Simulation summary

According to r2SCAN+rVV10, Pca2₁ HfO<sub>2</sub> with 3.12% Sr on cation sites, compensated by vacancies on 1.56% of O sites (lattice-matched to the polar phase's (001) plane under -1% biaxial strain, own minimum-energy orientation, cation disorder from a single Hf<sub>31</sub>SrO<sub>63</sub> SQS) (remark: not checked against measurements) has an energy relative to the polar orthorhombic Pca2_1 film of 0.0 meV per formula unit. According to harmonic transition-state theory on optB88-vdW//rev-vdW-DF2, the reaction MoO2(NH3)Cl* → MoO2Cl* + NH3* on Mo/N-terminated β-Mo2N(001) (remark: the same calculation in rev-vdW-DF2 missed its lab check on barriers; the program warned about an electronic state; DFT didn't follow the whole path) has a base-10 logarithm of the per-site reverse rate constant in s⁻¹ at 300 °C and unit coverages of 10.3. According to r2SCAN with HSE06 band edges, N<sub>As</sub> in zinc-blende gallium arsenide (using elemental reference phases for the atomic chemical potentials) (remark: not checked against measurements) has a defect formation energy E^f for a mid-gap Fermi level of 1.41 eV and a ground-state defect charge for E<sub>F</sub> − E<sub>V</sub> = E<sub>g</sub>/2 of 0.00 e. At the CCSD(T) with measured sublimation enthalpies and rev-vdW-DF2's formation energy of the solid level, the reaction Ta(CH3O)5(g) + 2 SiHCl3(g) → TaSi2(s) + 5 CO(g) + 11/2 H2(g) + 6 HCl(g) shows an enthalpy of reaction at 298 K of 11.56 eV. At the ωB97X-D3(BJ) level, the gas-phase protolysis WOF4 + HCOOH → WO(HCOO)F3 + HF shows a R_W–F (reacting bond in reactant 1) of 1.85 Å, a Mayer bond index for the W-F bond that reacts in the first reactant of 1.02, a q(W) (Hirshfeld, reactant 1) of 1.01 e, a length of the reacting H–O bond in the second reactant of 0.97 Å and a MBO of the reacting H–O bond in reactant 2 of 0.95. At the PBEsol + harmonic transition-state theory on rescaled RPBE geometries and vibrations level, fluorine hopping between interstitial positions in Ni (nickel) [No. 225] (ferromagnetic, HF and H<sub>2</sub> partial pressures of 1 bar each, assuming a dilute solution and no compound formation) (remark: not checked against measurements) shows a common logarithm of the permeability coefficient in atoms per metre per second at 100 °C of -50.6, a common logarithm of the permeability coefficient in atoms per metre per second at 400 °C of -20.1 and a common logarithm of the permeability coefficient in atoms per metre per second at 800 °C of -5.8. At the ωB97M-V/SMD//B3LYP-D4 level, Si nitride Si-N bond cleavage by OH⁻ (Si(OH)<sub>2</sub>F-NHSiH<sub>3</sub> cluster, aqueous phase) (with 3 extra explicit water molecules and 1 M etchant, via an associative route) (remark: this method missed its lab check; ωB97M-V's Si-N barriers are far below those from measured etch rates) shows a Δ‡G at 25 °C (greatest increase from the reactants or any preceding local minimum) of 49.7 kJ/mol, a base-10 logarithm of the per-bond Eyring rate in s⁻¹ at 25 °C and an etchant concentration of 1 mol L⁻¹ of 4.1 and a decimal logarithm of the second-order Eyring rate coefficient per bond in dm³ mol⁻¹ s⁻¹ at 25 °C and infinite dilution of 7.5. At the r2SCAN+rVV10 level, a surface Ru atom (bonded to 2 H and 9 Ru; 0.1 Å above the adsorbate-free surface's top heavy atom) beside intact adsorbed H2 on clean Ru(0001) surface (adsorbed at a surface density of 0.99 × 10¹⁴ per cm²) (remark: partly dissociated, with a bond stretched by over 18%; at best metastable, as a reacted form is lower) shows a ruthenium–hydrogen bond length of 1.70 Å, a lower end of the Ru–Ru bond-length range of 2.65 Å and a largest bonded Ru–Ru distance of 2.73 Å. According to r2SCAN ΔSCF on r2SCAN+rVV10 geometries, a surface Si atom (bonded to 4 Co and 3 Si; 1.4 Å below the surface's top heavy atom; one of 9 alike) of clean Si-Co-Si trilayer-terminated CoSi<sub>2</sub>(111) (remark: its lab check passed, but had no case like this) has a Si 2p3/2 core-level binding energy relative to E<sub>F</sub> (calibrated against one experimental peak) of 99.23 eV, a ΔE<sub>B</sub>(Si 2p3/2) relative to the substrate line of -0.16 eV, an initial-state contribution to the substrate-referenced silicon 2p3/2 binding-energy shift of -0.12 eV and a relaxation contribution to the Si 2p3/2 chemical shift with respect to the substrate peak of -0.04 eV. At the DD-PBE0 level, H interstitial in amorphous Ga-Zn-O (Ga:Zn = 5:1) (174-atom model no. 1) (remark: a learned potential made the glass; not checked against measurements) shows a position of the (+1/-1) defect level below the bottom of the conduction band (energetically most favourable site for each charge, hydride centres only at -1) of 0.08 eV and an E<sub>C</sub> − ε(+1/-1) with each charge state at its lowest-energy site of 0.21 eV. At the rev-vdW-DF2 level, a cyclo[CH(SiH<sub>2</sub>)CHCHCHCH] adsorbate on Ni-terminated Ni<sub>2</sub>Si(100) in the δ phase (setting with b < a < c) (remark: this method missed its lab check) shows a ΔE<sub>f</sub> (vs. SiH<sub>4</sub>(g), CH<sub>4</sub>(g), H<sub>2</sub>(g)) of 3.00 eV. According to LAK on r2SCAN geometries, an In atom (bonded to 5 O; 2.72 Å from the defect) at an O vacancy holding one H (charge -1; as H on metal; the missing O was bonded to 1 In, 1 Ga and 1 Zn; nearest metals In at 1.5 Å, Ga at 1.7 Å, Zn at 1.9 Å, Zn at 3.4 Å and Zn at 3.4 Å) in underdense amorphous InGaZnO<sub>4</sub> of density 5.24 g/cm³ (remark: such values missed their lab check, which had only other elements; a learned potential made the glass; metals trap two of the electrons, and in HSE06 such forms are almost never as stable as charge +1) has a quadrupole coupling constant C_Q of ¹¹⁵In of -220 MHz. At the r2SCAN + Boltzmann transport with a constant mean free path level, LaCoAl<sub>4</sub> [No. 51] (r2SCAN-relaxed structure, b < c < a) (remark: not checked against measurements) shows a transverse orbital magnetoresistance ratio averaged over three axes for field times mean free path of 100 T nm of 3.7 %, a transverse orbital magnetoresistance ratio averaged over three axes for field times mean free path of 1000 T nm of 88 %, an orbital magnetoresistance with field parallel to current (average of three axes, B times mean free path = 100 T nm) of 0.94 % and an orbital magnetoresistance with field parallel to current (average of three axes, B times mean free path = 1000 T nm) of 9.1 %. According to RPBE//rev-vdW-DF2, CH<sub>3</sub>CC bound to the silicon-terminated (10-11) face of hexagonal-phase MoSi<sub>2</sub> (remark: the same calculation in rev-vdW-DF2 missed its lab check) has an E<sub>f</sub> (vs. CH<sub>4</sub>(g), H<sub>2</sub>(g)) of 4.00 eV. At the ωB97M-V//r2SCAN+rVV10 level, the reaction Mg(C5H5)2(g) → MgC5H5* + C5H5* (dissociative adsorption; MgC5H5 goes to the P atom and C5H5 to the Ga atom) at two bonded surface atoms (bare Ga and bare P) on clean GaP(110) surface (1.25 nm² supercell) (remark: not checked against measurements) shows an adsorption energy before reaction (negative if bound) of -1.28 eV and an E(product) − E(separated reactants) of -0.69 eV. At the r2SCAN+rVV10 level, the ligand transfer F* + SiCl(CH3)3 → Cl* + SiF(CH3)3, which hands Cl to a top Zn atom (originally bonded to 4 F and 1 O) on fluorinated w-ZnO(10-10) (11.9 F/nm²) (1.34 nm² supercell) (remark: not checked against measurements; the surface is metastable, as it has a lower form) shows an adsorption energy before reaction (negative if bound) of -0.71 eV, a ΔE<sub>rxn</sub> (separated reactants → separated products) of -0.94 eV, a final-state energy before desorption, relative to the separated reactants of -1.18 eV and an energy change on desorption of the gaseous product of 0.25 eV. At the LAK ΔSCF on r2SCAN geometries level, a Zn atom (neighbours O at 1.86, 2.00, 2.02 and 2.05 Å; nearest metal Zn at 3.01 Å) in amorphous In-Zn oxide (In:Zn = 1:1) (defect-free, quenched sample 1) (remark: not checked against measurements; a learned potential made the glass) shows an E<sub>B</sub>(Zn 2p) − ⟨E<sub>B</sub>(Zn 2p, defect-free film)⟩ of -0.32 eV. At the ωB97M-V//r2SCAN+rVV10 level, the etch reaction ScF3(s) + 3 CH3OH(g) → Sc(OCH3)3(g) + 3 HF(g) of bulk ScF3 [Pm-3m] (remark: only r2SCAN+rVV10 has a lab check's verdict) shows an energy of the overall reaction per atom removed of 5.38 eV. At the r²SCAN level, wurtzite Al0.67Sc0.33N with Y on 16.7% of the cation sites ((0001) film at -1% biaxial strain, one quasi-random Al24Sc16Y8N48 cell, single domain) (remark: the same calculation in r2SCAN+rVV10 missed its lab check) shows an effective d<sub>33</sub> of a film clamped by its substrate, along the film normal of 13.59 pm/V. At the r2SCAN+rVV10 level, one V atom on a free-standing pristine MoTe<sub>2</sub> monolayer with the trigonal prismatic 1H structure (remark: not checked against measurements; a trap on the path costs more to leave; assumes that the spin changes freely) shows a cross-layer diffusion barrier starting at the landing site of 1.00 eV. According to PBEsol on rescaled r2SCAN geometries, interstitial Br in Ir [Fm-3m] (under 1 bar each of HBr and H2, if no compound forms) (remark: not checked against measurements; the small cell strains the interstitial, raising its energy) has a base-10 logarithm of the solid solubility of bromine at 100 °C in atoms per matrix atom of -161.5, a base-10 logarithm of the solid solubility of bromine at 400 °C in atoms per matrix atom of -92.1 and a base-10 logarithm of the solid solubility of bromine at 800 °C in atoms per matrix atom of -59.8. According to r²SCAN, substitutional H (H_Al) in the off-centre configuration in Al<sub>3</sub>Sc (scandium trialuminide) [No. 221] (remark: not checked against measurements) has an E<sub>f</sub> − E<sub>f</sub>,min for H sites, Al-rich limit bounded by zero native defect formation energy of 1.12 eV, an E<sub>f</sub> − E<sub>f</sub>,min for H sites, Sc-rich limit bounded by zero native defect formation energy of 0.17 eV and a formation energy above that of the most favorable H site, for chemical potentials at the middle of their allowed range of 0.61 eV. According to one-shot HSE06 on r2SCAN+rVV10 orbitals and geometries, a free-standing (101) film of 10 cation layers cut from polar orthorhombic (Pca21) ZrO2 (polar axis c, bare, faces named by its polarization as cut) (remark: not checked against measurements; the film left that phase as it relaxed, and what it became depends on the search) has a surface excess energy per unit area relative to the parent crystal, averaged over both sides of 1.555 J/m^2 and a relative energy with the bulk monoclinic (P21/c) phase set to zero of 422.2 meV per cation. According to PBEsol (partly with r2SCAN force constants) + T-matrix and Boltzmann transport, Ge<sub>Si</sub> in 4H-silicon carbide [No. 186] (polytype 4H, site Si_h, defect charge q = 0, directional avg.) (remark: the same calculation in r2SCAN missed its lab check) has a defect concentration for a 10% reduction in lattice thermal conductivity at 300 K of 5e+18 cm⁻³ and a defect concentration for a 50% reduction in lattice thermal conductivity at 300 K of 1e+20 cm⁻³.